First-principles data

When the bimolecular gas-phase abstraction step CH$_{3}$ + IrCl(CO)$_{3}$ → CH$_{3}$Cl + Ir(CO)$_{3}$ is calculated with ωB97X-D3(BJ), the activation entropy ΔS‡ at 298 K and 1 bar for the doublet pathway from isolated reactants is -111.0 J/(mol K) and the ΔZPVE from the separated reactants to the doublet TS is 9.6 kJ/mol. When the complex formed by an oxygen-site vacancy and a sulfur dopant on an oxygen site in m-hafnium oxide (O sites: CN = 3 to Hf, d$_{avg}$ = 2.08 Å, and CN = 3 to Hf, d$_{avg}$ = 2.08 Å, M = 1 μB (q = +1), 0 μB (q = 0), metastable at q = 0) is calculated with DD-r2SCAN (remark: such values missed their lab check), the full width at half maximum of the emission band at 0 K for electron capture at charge +1 is 0.44 eV. When a tantalum dopant on a silicon site in beta-silicon nitride (μ$_{i}$ = μ$_{i}$(pure element) for every species) is calculated with HSE06 (remark: a hybrid suits this metal reservoir poorly; not checked against measurements), the formation energy for E$_{F}$ in the middle of the band gap is 2.61 eV, the stable charge state q at midgap E$_{F}$ is 1 e, the formation energy (charge +1, Fermi level at VBM) is -0.27 eV, the formation energy (charge 0, Fermi level at VBM) is 2.81 eV, the formation energy (charge -1, Fermi level at VBM) is 7.11 eV and the formation energy (charge -3, Fermi level at VBM) is 16.85 eV. We ran r2SCAN+rVV10 on rev-vdW-DF2 geometries on an ordered monolayer of the thiol C6H6S (R-SH → RS* + H*, R = phenyl, H* on a surface anion) on bare Ga$_{2}$O$_{3}$(010) in its β phase (packing density 4.37 molecules/nm², 3 per supercell) (remark: not checked against measurements; the uncoated surface has a lower, rebuilt form) and found that its energy of reaction per attached molecule starting from the unfunctionalised substrate and the gas (negative if downhill) is -2.40 eV.